DFT results

Compound; System; Method; Result
the second intermediate in the aqueous cleavage of the Si-O bond of Si(OSiH3)F2-OSiH3 (a cluster model of SiO2) by HF2⁻ with NH4⁺; "3 further explicit waters, etchant at 1 mol/L, its parts already together, associative path; at this point: adduct"; ωB97M-V/SMD//B3LYP-D4; "Si-O Wiberg bond order (bond to the leaving group) 0.38; intrinsic atomic orbital charge on the central Si 1.96 e; intrinsic atomic orbital charge on the leaving O -0.85 e"
TS1 for Si–O cleavage by HF in the SiO2 cluster model Si(OSiH3)(OH)2-OSiH3 in aqueous solution; "1 further explicit water, etchant at 1 mol/L, associative path; at this point: Si-F forms and 2 H transfers"; ωB97M-V/SMD//B3LYP-D4; "Si-O Wiberg bond order (bond to the leaving group) 0.63; intrinsic atomic orbital charge on the central Si 1.91 e; intrinsic atomic orbital charge on the leaving O -1.04 e; Si-F Wiberg bond order (forming bond) 0.26"
second intermediate in the aqueous cleavage of the Si-O bond of SiF3-OSi(OH)3 (a cluster model of SiO2) by two HF; "3 further explicit waters, etchant at 1 mol/L, its parts already together, associative path; at this point: adduct"; ωB97M-V/SMD//B3LYP-D4; "Si-O Wiberg bond order (bond to the leaving group) 0.46; intrinsic atomic orbital charge on the central Si 2.00 e; intrinsic atomic orbital charge on the leaving O -0.97 e"
first transition state in the aqueous cleavage of the Si-O bond of Si(OH)2-O in the ring Si(OH)2O(SiH2O)4 (a cluster model of SiO2) by HF2⁻; "3 further explicit waters, etchant at 1 mol/L, associative path; at this point: Si-F forms"; ωB97M-V/SMD//B3LYP-D4; "Si-O Wiberg bond order (bond to the leaving group) 0.67; intrinsic atomic orbital charge on the central Si 1.89 e; intrinsic atomic orbital charge on the leaving O -1.01 e; Si-F Wiberg bond order (forming bond) 0.25"
the second transition state in the aqueous cleavage of the Si-O bond of Si(OH)2F-OSiH3 (a cluster model of SiO2) by acid hydrolysis with H3O⁺; "3 further explicit waters, etchant at 1 mol/L, associative path; at this point: 2 H transfers"; ωB97M-V/SMD//B3LYP-D4; "Si-O Wiberg bond order (bond to the leaving group) 0.49; intrinsic atomic orbital charge on the central Si 1.93 e; intrinsic atomic orbital charge on the leaving O -0.98 e"
third transition state in the aqueous cleavage of the Si-O bond of Si(OH)2(O⁻)-OSiH3 (a cluster model of SiO2 in an alkali) by acid hydrolysis with H3O⁺; "3 further explicit waters, etchant at 1 mol/L, associative path; at this point: Si-O breaks and H transfer"; ωB97M-V/SMD//B3LYP-D4; "Si-O Wiberg bond order (bond to the leaving group) 0.41; intrinsic atomic orbital charge on the central Si 1.87 e; intrinsic atomic orbital charge on the leaving O -0.92 e"
second transition state in the aqueous cleavage of the Si-O bond of Si(NH2)3-OSiH3 (a cluster model of silicon oxynitride) by HF2⁻; "3 further explicit waters, etchant at 1 mol/L, associative path; at this point: 2 H transfers"; ωB97M-V/SMD//B3LYP-D4; "Si-O Wiberg bond order (bond to the leaving group) 0.54; intrinsic atomic orbital charge on the central Si 1.80 e; intrinsic atomic orbital charge on the leaving O -1.05 e"
the first intermediate in the aqueous cleavage of the Si-O bond of Si(OSiH3)2F-OSiH3 (a cluster model of SiO2) by HF with H3O⁺; "3 further explicit waters, etchant at 1 mol/L, its parts already together, associative path; at this point: adduct"; ωB97M-V/SMD//B3LYP-D4; "Si-O Wiberg bond order (bond to the leaving group) 0.63; intrinsic atomic orbital charge on the central Si 1.94 e; intrinsic atomic orbital charge on the leaving O -0.97 e"
the transition state in the aqueous cleavage of the Si-O bond of SiH3-OSiH3 (a cluster model of hydrogen silsesquioxane) by water (helped by H3PO4); "3 further explicit waters, etchant at 1 mol/L, direct path with no adduct; at this point: Si-O forms, Si-O breaks and 3 H transfers"; ωB97M-V/SMD//B3LYP-D4; "Si-O Wiberg bond order (bond to the leaving group) 0.32; intrinsic atomic orbital charge on the central Si 0.98 e; intrinsic atomic orbital charge on the leaving O -0.86 e; Si-O Wiberg bond order (forming bond) 0.48"
intermediate 1 in the scission of the Si-O bond of SiO2 (cluster model Si(OSiH3)2(OH)-OH) by HF in an aqueous medium; "3 further explicit waters, etchant at 1 mol/L, associative path; at this point: adduct"; ωB97M-V/SMD//B3LYP-D4; "Si-O Wiberg bond order (bond to the leaving group) 0.68; intrinsic atomic orbital charge on the central Si 1.91 e; intrinsic atomic orbital charge on the leaving O -0.87 e; Si-F Wiberg bond order (new bond) 0.48"
second transition state in the aqueous cleavage of the Si-O bond of SiF3-OSi(CH3)3 (a cluster model of a silylated oxide or low-k film) by H3PO4; "3 further explicit waters, etchant at 1 mol/L, associative path; at this point: Si-O forms"; ωB97M-V/SMD//B3LYP-D4; "Si-O Wiberg bond order (bond to the leaving group) 0.67; intrinsic atomic orbital charge on the central Si 2.00 e; intrinsic atomic orbital charge on the leaving O -0.98 e; Si-O Wiberg bond order (forming bond) 0.06"
TS2 structure for aqueous-phase Si–O scission of Si(OH)F2-OSiH3 (a molecular model of SiO2) by the HF2⁻ anion; "3 further explicit waters, etchant at 1 mol/L, associative path; at this point: Si-F forms and H transfer"; ωB97M-V/SMD//B3LYP-D4; "Si-O Wiberg bond order (bond to the leaving group) 0.62; intrinsic atomic orbital charge on the central Si 1.96 e; intrinsic atomic orbital charge on the leaving O -1.04 e; Si-F Wiberg bond order (forming bond) 0.19"
first transition state in the aqueous cleavage of the Si-O bond of SiH2(SiH3)-OH (a cluster model of silicon) by HF with H3O⁺; "3 further explicit waters, etchant at 1 mol/L, its parts already together, associative path; at this point: Si-F forms and 2 H transfers"; ωB97M-V/SMD//B3LYP-D4; "Si-O Wiberg bond order (bond to the leaving group) 0.53; intrinsic atomic orbital charge on the central Si 0.85 e; intrinsic atomic orbital charge on the leaving O -0.82 e; Si-F Wiberg bond order (forming bond) 0.24"
the first intermediate in the aqueous cleavage of the Si-O bond of Si(OH)3-OSiH3 (a cluster model of SiO2) by HF; "2 further explicit waters, etchant at 1 mol/L, associative path; at this point: adduct"; ωB97M-V/SMD//B3LYP-D4; "Si-O Wiberg bond order (bond to the leaving group) 0.48; intrinsic atomic orbital charge on the central Si 1.91 e; intrinsic atomic orbital charge on the leaving O -0.97 e; Si-F Wiberg bond order (new bond) 0.49"
first transition state in the aqueous cleavage of the Si-O bond of Si(CH2SiH3)(OH)2-OSiH3 (a cluster model of a low-k film or a silane's monolayer) by F⁻; "3 further explicit waters, etchant at 1 mol/L, associative path; at this point: Si-F forms"; ωB97M-V/SMD//B3LYP-D4; "Si-O Wiberg bond order (bond to the leaving group) 0.60; intrinsic atomic orbital charge on the central Si 1.80 e; intrinsic atomic orbital charge on the leaving O -1.04 e; Si-F Wiberg bond order (forming bond) 0.23"
aqueous SiH2(OSiH3)-OSiH3; before any attack on the bond shown by the dash; ωB97M-V/SMD//B3LYP-D4; "Si-O Wiberg bond order (bond to the leaving group) 0.73; intrinsic atomic orbital charge on the central Si 1.41 e; intrinsic atomic orbital charge on the leaving O -1.02 e; HOMO energy -10.707 eV; LUMO energy (may be a diffuse state) 0.926 eV"